Calculations on cubic Na2CdPb (space group F-43m) with r²SCAN yield a magnetic moment of 0.0 μB/atom.

With r2SCAN+rVV10, from the optical spectrum, we obtain for trigonal Lu2BiCl2 (space group P-3m1) a plasma energy of the free electrons of 3.13 eV.